crystal	space group	system	functional	remark	result
WC-type tantalum nitride	-	Sn(Ta) defect	DFT (PBEsol)	a doubtful electronic state; not checked against measurements	relaxation volume 4.5 Å³; slope of the defect formation energy versus biaxial strain in the (001) plane (tensile positive) -84 meV/%; slope of defect formation energy vs. axial tensile strain, uniaxial stress in the [100] direction -30 meV/%
amorphous In-Zn oxide (In:Zn = 1:1)	-	O atom (bonded to 1 In and 2 Zn; 3.58 Å from the defect) at an O vacancy holding one H (charge -1; as H on metal; the missing O was bonded to 1 In and 3 Zn; nearest metals Zn at 1.8 Å, Zn at 2.1 Å, In at 2.2 Å, Zn at 2.4 Å and Zn at 3.3 Å)	HSE06 on r2SCAN geometries	such values missed their lab check; a learned potential made the glass; it may ionize in a larger cell; metals trap two of the electrons, and in HSE06 such forms are almost never as stable as charge +1	¹⁷O quadrupolar coupling constant C_Q 3.09 MHz
Pca2₁ HfO₂ with 3.12% C on the cation sites	-	zero stress, single Hf₃₁CO₆₄ SQS, single domain, axis 1 ∥ long axis, axis 3 ∥ P (fluorite reference)	r2SCAN+rVV10	not checked against measurements	piezoelectric strain constant d33 -1.3 pm/V; piezoelectric strain constant d31 -2.5 pm/V; piezoelectric strain constant d32 -1.9 pm/V; piezoelectric strain constant d15 -2.4 pm/V; piezoelectric strain constant d24 5.9 pm/V; film piezoelectric modulus d33,f under substrate clamping, along c -2.68 pm/V
Cu (copper)	#225	Cu-site Ni at the energy barrier top for 1/6[11-2] shear on (111)	PBEsol on r2SCAN geometries	not checked against measurements	segregation energy at the site closest to the fault plane (negative = bound) 0.031 eV; ΔE_seg (most favorable site near the fault, negative = segregation favored) -0.003 eV
CaCu₄In	#216	-	r2SCAN meta-GGA	not checked against measurements	total Fermi surface area, summed over both spins 25.9 Å⁻²; average Fermi velocity 6.29 ×10⁵ m/s; DOS at EF 0.468 states/(eV atom)
c-indium oxide	-	Y(In) defect, global-minimum configuration found for each charge state	HSE06 hybrid DFT	not checked against measurements	V_rel (q = +1, EF = VBM) 6.1 Å³; relaxation volume in charge state +1 with the Fermi level at the conduction band minimum 12.0 Å³
otherwise clean Si(001)-2×1, strained by −3.0% in its plane	-	reaction SiH2Cl* → SiHCl* + H* (decomposition of an adsorbed fragment; the group's H moves to a surface Si atom that is two bonds from its site, and its Si atom bonds to a surface Si atom that is two bonds from its site) at the two atoms of one dimer (Si-SiH2Cl and Si-Cl), 2.22 nm² cell	RPBE//r2SCAN+rVV10	not checked against measurements; a state with two lone dangling bonds may have a lower, spin-polarized form	ΔE_rxn -0.44 eV
α-quartz silica	#154	(Cuᵢ + N(O)) complex, charge +1, spin 1/2, about C1 symmetry, nucleus: Cu with 1 N at 1.82 Å and 3 O at 1.93 to 2.31 Å, part of the defect and with the most spin	DD-PBE0 on HSE06 geometries	transition-metal guests' couplings missed their lab check; the orbital term is left out, and may be large	⁶³Cu anisotropic hyperfine constant b (A∥ = a + 2b) 310 MHz
the gas-phase ion-pair formation e⁻ + IrH(CO)4 → Ir(CO)4⁺ + H⁻ + e⁻	-	-	r2SCAN-D4//ωB97X-D3(BJ)	not checked against measurements	thermodynamic threshold energy at 0 K 9.55 eV
(111)-oriented CsCl-type NiAl surface ending in a layer of Al and carrying one C adatom per simulation cell	-	surface area per cell: 128 Å²	r2SCAN meta-GGA	not checked against measurements	k∥-conserving fraction of electron reflection 0.53; electron interband reflection coefficient 0.13
Pca2₁ Hf₀.₅Zr₀.₅O₂ with 9.38% Ce on the cation sites	-	zero stress, one Zr₁₅Hf₁₄Ce₃O₆₄ SQS supercell, best unconstrained minimum-energy path found for switching 32 f.u.	r2SCAN+rVV10	not checked against measurements; may be too low; the saddle is unconfirmed	barrier height for polarization switching 40.1 meV per formula unit
amorphous InGaZnO4 (cooled at 270 K/ps)	-	O atom (bonded to 1 In and 2 Ga at 1.84 to 2.24 Å), defect-free, quenched sample 3	HSE06 on r2SCAN geometries	such values missed their lab check; a learned potential made the glass	¹⁷O quadrupolar coupling constant C_Q 4.30 MHz
substitutional Ag on one Si site 4.5 Å below the Si-terminated CoSi₂(111) surface	-	-	RPBE on rescaled rev-vdW-DF2 geometries	the same calculation in rev-vdW-DF2 missed its lab check on pure metals; the thin clean slab is slightly more stable with its upper planes slid	substitution energy of Ag for Si relative to bulk Ag and bulk Si 2.22 eV; segregation energy E_seg with respect to the same type of site at a depth of 6.1 Å (negative if this site is favoured) 0.01 eV
amorphous 2:1:3 indium-gallium-zinc oxide	-	O atom (neighbours Ga at 1.84 Å (which has 4 O), Zn at 1.95 Å (4 O), In at 2.19 Å (6 O); 3.5 Å from the defect) at an O vacancy holding one H (charge -1; as H on metal; the missing O was bonded to 1 In, 1 Ga and 2 Zn; nearest metals In at 1.9 Å, Ga at 1.9 Å, Zn at 2.4 Å, Zn at 2.4 Å and Zn at 3.4 Å)	r2SCAN ΔSCF	not checked against measurements; a learned potential made the glass; it may ionize in a larger cell; metals trap two of the electrons, and in HSE06 such forms are almost never as stable as charge +1; without the cell's charged background, about 0.2 eV higher per unit of positive charge	O 1s BE shift vs. mean O BE of the defect-free film -0.11 eV
bare Ru(0001)	-	C atom (in C5H5; bonded to H and 2 C, and to Ru of the surface; one of 4 alike) of the adsorbed product of the step RuCp2 → Ru(C5H5)* + C5H5*, coverage 0.99 per nm²	PBEsol ΔSCF on r2SCAN+rVV10 geometries	its lab check passed, but had no case like this; the product may have lower forms	C 1s core-level binding energy (CLBE, Fermi-level reference, aligned to one measured peak) 284.11 eV
gaseous borazine	-	-	CCSD(T)//ωB97X-D3(BJ)	-	vertical ionization energy 10.38 eV; adiabatic IE 9.98 eV